Calculated properties

a free-standing (111) slab of polar orthorhombic (Pca21) Hf0.5Zr0.5O2 with 3 cation layers (polar direction c, Hf/Zr/Hf/Zr plane sequence, each surface loses 4 O per 45 Å² cell and gains 2 F per O lost) was studied in one-shot HSE06 on r2SCAN+rVV10 orbitals and geometries (remark: not checked against measurements; it may have no barrier to the lower form; only metastable; the k-mesh can miss a band edge), where its E_vac − E_CBM(bulk) at the positive polar face equals 4.14 eV and its electron affinity from the bulk CBM at the negative polar surface equals 3.97 eV.